## BaLaCuS3 (Cmcm), (131) surface
r²SCAN results
surface energy per unit area: 0.62 J/m^2